According to HSE06, ScPd2Ga(11-20) (P6_3/mmc) (10.6 Å thick) (remark: doubtful: it includes the strain energy of another functional's geometry) has a surface energy per unit area of 1.4 J/m^2. At the vdW-DF3-opt2 level, the (110) surface of ScHfIrCu (F-43m) (11.4 Å film) (remark: doubtful: it includes the strain energy of another functional's geometry) shows a surface energy per unit area of 1.7 J/m^2. According to r2SCAN, BaScAuTe3 (Cmcm) has a formation energy per atom of -1.3 eV atom⁻¹. According to r2SCAN+D3(BJ), W2ReS3Se3 (Cm) has an average layer-to-layer distance of 6.346 Å. According to r2SCAN+SOC, Mg3La3Au2In(10-10) (P-62m) (19.6 Å thick) has a mean density of states in a window of roughly ±0.2 eV centred on EF of 0.726 states/eV per atom. At the PBEsol level, LiLuS2 (I4_1/amd) shows an average electron effective mass of 0.33 m₀. According to r2SCAN, Hf2ZrN2O3 (Amm2) has a mean atomic volume of 14 Å^3/atom. At the PBEsol level, a neutral missing Ni atom in Ac2MnNiO6 (C2/m) (supercell of 40 atoms) shows a total magnetization of the cell of 16 Bohr magnetons and a largest local spin magnetic moment μ_spin of 2.546 Bohr magnetons. According to optB88-vdW, Zn substituting for Ga (site 1 of 3) in Ga3Al5N7As (Cm) (1 in 6) has a mean density of states in a window of roughly ±0.4 eV centred on EF of 0.026 states/eV per atom. According to r2SCAN-L, RuWNiCuAl4 (Fmm2) (remark: doubtful: it includes the strain energy of another functional's geometry) has a formation energy per atom of -0.4 eV atom⁻¹. At the r2SCAN+D3(BJ) level, HfZrS2Te2 (Cm) shows a mean atomic volume of 27 Å^3/atom. At the r2SCAN+SOC level, a neutral missing Cu atom in MgPtCu4 (F-43m) (24-atom supercell, elemental reference states) shows a defect formation energy of 0.8 eV. At the LDA level, a neutral Bi-on-Se antisite defect (next to 6 Ba) in Ba2Bi2Se5 (P-3m1) (supercell of 36 atoms) (remark: doubtful: differences from other cells or methods may come from unequal k-meshes, smearings or other settings) shows a largest local spin magnetic moment μ_spin of 0.649 Bohr magnetons. At the PBEsol+DMFT level, Pt6Ni5Si(010) (Cmmm) (11.5 Å thick) shows a largest local d moment surviving at long times in the paramagnet of 0.737 Bohr magnetons, a highest instantaneous on-site magnetic moment of the d electrons of 1.067 Bohr magnetons and a quasiparticle mass enhancement of 2.167. According to PBEsol, Pt substituting for Pd (12-fold site) in HfPd5Al (P4/mmm) (1 in 20) has a ΔE_sub of -0.3 eV. At the mBEEF level, a neutral Ga vacancy (next to 1 Ga and 3 Se) in InGa3Se3S (R3m) (32-atom cell) shows a theoretical max. energy gap near EF of 0.689 eV and a theoretical energy separation between the highest filled and lowest empty states of 0.000 eV.